First-principles data

- NaAl(CO₃)(OH)₂ (No. 74): diffusion Monte Carlo on cohesion (with LDA's fixed nodes) E_coh (DMC) 5.07 eV per atom
- Li2BeCl4 (Pnma): diffusion Monte Carlo on cohesion (with LDA's fixed nodes) E_coh (DMC) 3.641 eV per atom